At the r²SCAN+rVV10 level, the etch step (*NH)(*O)SiF2 + HF(g) + H2O(g) → (*NH)SiF3 + *OH + H2O(g) (HF breaking the Si-O back bond, with H2O as the proton's relay; once the site has reacted with 1 HF) on a-Si2N2O (1.7 NH2 nm⁻², 3.4 OH nm⁻², 3.4 NH nm⁻²) (the Si atom with initial neighbours F 1.58 Å, F 1.60 Å, O 1.62 Å, N 1.68 Å, cleaving its 1.62 Å bond, 1.18 nm² slab cell) (remark: its edge-sharing tetrahedra may be unusually reactive; one patch of a glass that a learned potential made; one site of one small amorphous model; the surface is metastable, as it has a lower form) shows a bond length d_Si–F in the product for the bond formed in the reaction of 1.62 Å and a bond length d_O–H in the product for the bond formed in the reaction of 0.99 Å.